compound & symmetry & theory & remark & result \\
\hline
ZrSSe on PtS2 & - & r2SCAN+rVV10 with HSE06 band edges & this method failed a lab check: barrier for holes & valence band offset ΔE$_{v}$ (positive if lower in ZrSSe) -0.576 eV \\
Fm-3m ScS(100) on I4/mmm In(001) & - & r2SCAN+rVV10 & - & work of interfacial separation 0.892 J m⁻²; shortest interatomic distance across the interface 3.03 angstrom; ΔΦ (ScS relative to In) -1.22 eV \\
SrCl$_{2}$(111)/Bi$_{2}$Te$_{3}$(0001) heterostructure & - & r2SCAN+rVV10 with HSE06 band edges & - & valence band offset ΔE$_{v}$ (positive if lower in Bi$_{2}$Te$_{3}$) -2.46 eV; conduction band offset ΔE$_{c}$ (positive if lower in Bi$_{2}$Te$_{3}$) 3.92 eV \\
P63/mmc Co(10-10) on Im-3m Fe(110) & - & r2SCAN+rVV10 & - & work of interfacial separation 5.05 J m⁻²; shortest interatomic distance across the interface 2.29 angstrom; ΔΦ (Co relative to Fe) -0.173 eV \\
Ag$_{2}$BaGeS$_{4}$(100) covered by Pt(110) & - & r2SCAN+rVV10 with HSE06 band edges & this method failed a lab check: a barrier's change between two metals on one substrate & E$_{c}$ − E$_{F}$ at the interface 1.27 eV; E$_{F}$ − E$_{v}$ at the interface 0.360 eV \\
Ti$_{2}$Ge & P$\bar{6}$2m, #189 & r2SCAN meta-GGA & - & net magnetic moment μ 0.00 μB/atom \\
Be$_{3}$ZnLi$_{2}$B$_{2}$O$_{8}$ & P$\bar{4}$, #81 & r2SCAN meta-GGA & - & ρ 3.54 g/cm³; formation energy ΔE$_{cp}$ relative to the most competing phases 96 meV/atom; atomisation energy per atom 5.70 eV per atom \\
CdTe(110)/RbSmS$_{2}$(10$\bar{1}$4) heterostructure & - & r2SCAN+rVV10 with HSE06 band edges & 4f levels left out & valence band offset ΔE$_{v}$ (positive if lower in RbSmS$_{2}$) 0.874 eV; conduction band offset ΔE$_{c}$ (positive if lower in RbSmS$_{2}$) -0.924 eV \\